DFT results

Task: estimate the r2SCAN+rVV10 result for a lone Ru adatom on the Ir-alloyed Ta(110) surface, with Ir in 25% of top-layer sites (remark: the added element's arrangement is assumed).
Answer: closest Ta separation at the energetically most favourable adsorption site 2.38 Å, height h at the preferred adsorption site, above the top atom of the clean surface 1.27 Å, net atomic charge from Bader analysis at the most stable site -0.83 e and size of the adatom's Hirshfeld spin moment at its lowest-energy binding site 0.17 Bohr magnetons

Task: estimate the rev-vdW-DF2 result for an isolated O adatom on clean Ta-terminated θ-TaN(0001).
Answer: closest Ta separation at the energetically most favourable adsorption site 2.07 Å, height h at the preferred adsorption site, above the top atom of the clean surface 1.20 Å, net atomic charge from Bader analysis at the most stable site -1.20 e and size of the adatom's Hirshfeld spin moment at its lowest-energy binding site 0.00 Bohr magnetons